Formula	Space group	Case	Method	Result
Cu₂SrBaTeSeF₂	P4/nmm, #129	-	HSE06	volume 21 Å³/atom
LaPt3	Pm-3m	-	r²SCAN	density 16.07 g/cm³; cohesive energy 6.13 eV/atom; states at Fermi level 0.584 per eV per atom
Ti5O	C2/c	-	r²SCAN	energy of formation -1.0 eV/atom
chalcopyrite BeSiP₂	-	P vacancy	the study of a defect in HSE06 (with r2SCAN's lattice and size correction)	defect's donor level by HSE06, below the conduction-band bottom 0.76 eV; defect's acceptor level by HSE06, above the valence-band top 1.71 eV; distance of the anion vacancy's deepest level from a band edge, by HSE06 0.76 eV
Cd₄Cs₅As₂Te₂I₃	P4/mmm, #123	-	r²SCAN	volume 39 Å³/atom
NbZnLi₅N₄	Pmmn, #59	-	HSE06	theoretical least direct gap 4.01 eV
In₄SbAs₃	Pmn2₁, #31	(010) slab	r²SCAN	ionization energy 4.9 eV
MnNiSi	Pnma	-	r²SCAN	density 6.55 g/cm³; energy above competing phases -71 meV/atom; cohesive energy 4.70 eV/atom; states at Fermi level 0.25 per eV per atom